{"formula": "CsCl-type FeV", "case": "(110) surface, 12.0 Å thick", "xc": "DFT (PBEsol)", "DOS within ~0.2 eV of E_F [states/eV per atom]": 1.137, "spin polarization P close to the Fermi level [%]": 43.23, "largest local magnetic moment (spin contribution) [μB]": 0.864}
{"formula": "PtPdNi2", "sg": "Pmmm", "case": "(110) surface, 8.7 Å film", "xc": "DFT (PBEsol)", "DOS within ~0.2 eV of E_F [states/eV per atom]": 1.693, "spin polarization P close to the Fermi level [%]": -66.77, "largest local magnetic moment (spin contribution) [μB]": 0.838}
{"formula": "Co3Cu", "sg": "Pm-3m", "case": "(111) surface, 8.2 Å thick", "xc": "PW91", "remark": "doubtful", "DOS within ~0.2 eV of E_F [states/eV per atom]": 0.996, "spin polarization P close to the Fermi level [%]": -64.08}
{"formula": "MnVP2", "sg": "Pmn21", "xc": "DFT (PBEsol)", "DOS within ~0.2 eV of E_F [states/eV per atom]": 0.741}
{"formula": "MoTa2W2", "sg": "I4mm", "xc": "DFT (PBEsol)", "DOS within ~0.2 eV of E_F [states/eV per atom]": 0.513}
{"formula": "In3Ga2Te3Se2", "sg": "C2/m", "xc": "DFT-LDA", "DOS within ~0.2 eV of E_F [states/eV per atom]": 0.437}
{"formula": "GaInPt", "sg": "F-43m", "case": "(110) surface, 6.5 Å thick", "xc": "revPBE", "DOS within ~0.2 eV of E_F [states/eV per atom]": 0.596}
{"formula": "WRuO4", "sg": "Cmmm", "case": "(010) surface, 3.4 Å film", "xc": "DFT (PBE)", "DOS within ~0.2 eV of E_F [states/eV per atom]": 1.076}